Computed values

Compound	Space group	System	Theory	Remark	Surface energy [J/m²]	experimental value
(110)-oriented L21 Co2CrSi surface	-	6.0 Å slab	PET-OMat-S (machine-learned potential)	-	2.05	-
tantalum molybdenum nitride TaMoN2	P3m1, #156	(11-20) face, 6.1 Å slab	DFT-r2SCAN	doubtful: it includes the strain energy of another functional's geometry	1.16	-
CoCuAl intermetallic	F-43m, #216	(110) face, 7.7 Å slab	PET-OMat-S (machine-learned potential)	-	0.65	-
(11-20)-oriented As1 Ga2 Sb1 surface	R3m, #160	6.3 Å slab	DFT-PBE	doubtful: it includes the strain energy of another functional's geometry	0.46	-
indium gallium aluminum nitride InGaAlN3	P3m1, #156	(11-20) face, 8.2 Å slab	PET-OMAD-S (machine-learned potential)	-	1.59	-
TiAl (titanium aluminide)	P-6m2, #187	(11-20) face, 7.1 Å slab	DFT-PBE	doubtful: it includes the strain energy of another functional's geometry	1.55	-
(0001)-oriented rhombohedral bismuth surface	-	11.5 Å slab	DFT-PBEsol	doubtful: it includes the strain energy of another functional's geometry	0.28	Bi (phase not stated): mean surface energy = 0.55 J/m² (523 K)
(110)-oriented Ge1 Si1 W1 surface	I4mm, #107	9.2 Å slab	PET-OMAD-S (machine-learned potential)	-	1.93	-
(001)-oriented rock salt vanadium carbide surface	-	10.3 Å slab	DFT-PBEsol	-	1.52	VC (Fm-3m): mean surface energy = 1.35 J/m²
(001)-oriented MoAlB MAB phase surface	-	6.2 Å slab	DFT-PBE	doubtful: it includes the strain energy of another functional's geometry	2.74	-
(010)-oriented Pb5 Se2 Te3 surface	C2/m, #12	9.5 Å slab	SevenNet-0 (machine-learned potential)	-	0.15	-
Pb2O3	Cmcm	(010) surface, 11.1 Å film	DFT-PBEsol	-	0.33	-
(10-10)-oriented C14 Laves phase CaLi2 surface	-	10.6 Å slab	PET-MAD-S 1.6 (machine-learned potential)	-	0.53	-
LiGaSe2 (LGSe)	R3m, #160	(11-20) face, 8.1 Å slab	DFT-PBEsol	doubtful: it includes the strain energy of another functional's geometry	0.26	-
(11-20)-oriented Ga1 P6 Sb1 surface	R3m, #160	18.2 Å slab	DFT (LDA)	doubtful: it includes the strain energy of another functional's geometry	0.56	-
GaAlN2	P4/mmm	(110) surface, 6.2 Å film	DFT-PBEsol	-	1.24	-
CsAg3S2	C2/m	(100) surface, 21.9 Å film	MACE-MPA-0 (machine-learned potential)	-	0.37	-
(110)-oriented chalcopyrite zinc tin arsenide surface	I-42d, #122	10.3 Å slab	optB88-vdW	-	0.69	-
(11-20)-oriented Al2 As3 B1 surface	P3m1, #156	9.5 Å slab	DFT-PBE	doubtful: it includes the strain energy of another functional's geometry	0.48	-
NbW	Cmmm	(010) surface, 11.4 Å film	DFT-PBE	-	2.67	-
hafnium titanium carbide HfTiC2	P4/mmm, #123	(110) face, 8.9 Å slab	DFT (LDA)	doubtful: it includes the strain energy of another functional's geometry	2.01	-
Ag2Na2OTe	Cmm2	(100) surface, 16.3 Å film	PBE+D3(BJ)	doubtful: it includes the strain energy of another functional's geometry	0.23	-
indium gallium phosphide InGa2P3	P6_3mc, #186	(10-10) face, 6.8 Å slab	AM05	doubtful: it includes the strain energy of another functional's geometry	0.60	-
ZnWO4	P2/c	(001) surface, 10.0 Å film	DFT-PBEsol	doubtful: it includes the strain energy of another functional's geometry	1.17	-